First-principles data

thallous triiodide(001) surface (Pnma, orthorhombic) (slab thickness = 9.6 Å) was studied in HSE12, where its electron affinity χ equals 3.95 eV.